vdW-DF gives Zr4C2SbS (space group P-6m2) a mean atomic volume of 17 A^3/atom. r2SCAN predicts that černýite (copper cadmium tin sulfide) (+0.5% uniaxial strain along [100]) has a mean atomic volume of 21 A^3/atom.